Calculated properties

r2SCAN+rVV10 gives the band of the O-H stretch of hydrogen-bonded OH bonded to Si (one mode per cell) at the reacting site after the step Zn-O-H* + Hf(NMe2)4 → Zn-O-Hf(NMe2)3* + HNMe2 (earlier: ZnMe2 binds at O-H and loses Me as CH4, then H2O replaces the grafted group's Me with OH, releasing CH4) on (101) surface of α-cristobalite SiO2 with 4.9 Q³ silanols/nm² (1.6 nm² supercell) (remark: such values missed their lab check in r2SCAN+rVV10; the product may have lower forms) a band position (harmonic approximation) of 2831 1/cm and a harmonic wavenumber after deuteration (H → D) of 2074 1/cm.